## SSc2 [P6_3mc, hexagonal], P = 1 GPa
r2SCAN results
relative volume variation: -1.241 %

## Mn2N3Sr [Cmcm, orthorhombic], (010) plane strained biaxially by -2.25%
r2SCAN results
remark: doubtful
E_strain: 3.707 meV/atom